First-principles data

With r²SCAN, we obtain for a near-interface O vacancy with 2 N substituted for 2 O beside it, for amorphous SiO2 on amorphous InGaZnO4 (1.3 Å from interface 1 on the amorphous InGaZnO4 side) (remark: one site in one model; the glass itself may hold the carrier; the defect moves or rebonds away from this site; includes a wider rearrangement of the stack; an unsure charge correction; the same calculation in HSE06 missed its lab check) a +3/+2 trap level above the valence band edge of amorphous InGaZnO4 of 0.65 eV.